Computed values

Y$_{2}$Cu$_{2}$P$_{3}$ (No. 12) was studied in r2SCAN meta-GGA, where its ω$_{p}$ equals 0.80 eV, its Fermi-surface rms average of v$_{F}$ equals 3.09 ×10⁵ m/s, its resistivity–mean free path product (ρλ) equals 253 ×10⁻¹⁶ Ω m², its smallest principal plasma frequency equals 0.65 eV, its maximum Drude plasma frequency equals 1.00 eV and its ρλ product along the best axis equals 172 ×10⁻¹⁶ Ω m².
Within r2SCAN meta-GGA, In$_{3}$Ga$_{12}$Sn (No. 123) is found to have an ω$_{p}$ of 8.60 eV, a Fermi-surface rms average of v$_{F}$ of 12.1 ×10⁵ m/s, a resistivity–mean free path product (ρλ) of 8.46 ×10⁻¹⁶ Ω m², a smallest principal plasma frequency of 6.76 eV, a maximum Drude plasma frequency of 9.39 eV and a ρλ product along the best axis of 7.20 ×10⁻¹⁶ Ω m².
TaNi$_{4}$Zn$_{5}$ (No. 123) was studied in r2SCAN meta-GGA, where its ω$_{p}$ equals 4.37 eV, its Fermi-surface rms average of v$_{F}$ equals 4.06 ×10⁵ m/s, its resistivity–mean free path product (ρλ) equals 12.1 ×10⁻¹⁶ Ω m², its smallest principal plasma frequency equals 3.73 eV, its maximum Drude plasma frequency equals 4.65 eV and its ρλ product along the best axis equals 10.3 ×10⁻¹⁶ Ω m².
Within r2SCAN meta-GGA, CaFe$_{2}$AsN (No. 63) is found to have an ω$_{p}$ of 0.64 eV, a Fermi-surface rms average of v$_{F}$ of 2.21 ×10⁵ m/s, a resistivity–mean free path product (ρλ) of 299 ×10⁻¹⁶ Ω m², a smallest principal plasma frequency of 0.35 eV, a maximum Drude plasma frequency of 0.88 eV and a ρλ product along the best axis of 177 ×10⁻¹⁶ Ω m².
Within r2SCAN meta-GGA, Nb6FeNi (Pm-3) is found to have an ω$_{p}$ of 2.47 eV, a Fermi-surface rms average of v$_{F}$ of 2.02 ×10⁵ m/s and a resistivity–mean free path product (ρλ) of 18.0 ×10⁻¹⁶ Ω m².
Within r2SCAN meta-GGA, Ti$_{3}$NiGa$_{2}$C (No. 227) is found to have an ω$_{p}$ of 1.78 eV, a Fermi-surface rms average of v$_{F}$ of 1.40 ×10⁵ m/s and a resistivity–mean free path product (ρλ) of 23.5 ×10⁻¹⁶ Ω m².
La8Ge3Te4S (R-3m) was studied in r²SCAN+rVV10, where its ω$_{p}$ equals 2.90 eV, its Fermi-surface rms average of v$_{F}$ equals 5.77 ×10⁵ m/s, its resistivity–mean free path product (ρλ) equals 33.9 ×10⁻¹⁶ Ω m², its smallest principal plasma frequency equals 2.77 eV, its maximum Drude plasma frequency equals 2.96 eV and its ρλ product along the best axis equals 32.9 ×10⁻¹⁶ Ω m².
Within r2SCAN meta-GGA, Ti$_{4}$CoZn (No. 123) is found to have an ω$_{p}$ of 3.18 eV, a Fermi-surface rms average of v$_{F}$ of 3.33 ×10⁵ m/s, a resistivity–mean free path product (ρλ) of 17.0 ×10⁻¹⁶ Ω m², a smallest principal plasma frequency of 1.51 eV, a maximum Drude plasma frequency of 3.74 eV and a ρλ product along the best axis of 12.1 ×10⁻¹⁶ Ω m².
Zr$_{4}$CoPdAs$_{2}$ (No. 6) was studied in r2SCAN meta-GGA, where its ω$_{p}$ equals 2.15 eV, its Fermi-surface rms average of v$_{F}$ equals 2.46 ×10⁵ m/s, its resistivity–mean free path product (ρλ) equals 28.0 ×10⁻¹⁶ Ω m², its smallest principal plasma frequency equals 1.94 eV, its maximum Drude plasma frequency equals 2.43 eV and its ρλ product along the best axis equals 22.3 ×10⁻¹⁶ Ω m².
Within r2SCAN meta-GGA, Sc4CNS2 (P-3m1) is found to have an ω$_{p}$ of 3.13 eV, a Fermi-surface rms average of v$_{F}$ of 4.46 ×10⁵ m/s, a resistivity–mean free path product (ρλ) of 23.3 ×10⁻¹⁶ Ω m², a smallest principal plasma frequency of 0.94 eV, a maximum Drude plasma frequency of 3.77 eV and a ρλ product along the best axis of 16.3 ×10⁻¹⁶ Ω m².
YTiIr (P4/nmm) was studied in r2SCAN meta-GGA, where its ω$_{p}$ equals 3.20 eV, its Fermi-surface rms average of v$_{F}$ equals 2.49 ×10⁵ m/s, its resistivity–mean free path product (ρλ) equals 13.1 ×10⁻¹⁶ Ω m², its smallest principal plasma frequency equals 2.90 eV, its maximum Drude plasma frequency equals 3.34 eV and its ρλ product along the best axis equals 12.6 ×10⁻¹⁶ Ω m².
ordered BaIn$_{2.5}$Ga$_{1.5}$ (No. 115) was studied in r2SCAN meta-GGA, where its ω$_{p}$ equals 3.33 eV, its Fermi-surface rms average of v$_{F}$ equals 7.24 ×10⁵ m/s, its resistivity–mean free path product (ρλ) equals 35.4 ×10⁻¹⁶ Ω m², its smallest principal plasma frequency equals 1.92 eV, its maximum Drude plasma frequency equals 3.85 eV and its ρλ product along the best axis equals 27.2 ×10⁻¹⁶ Ω m².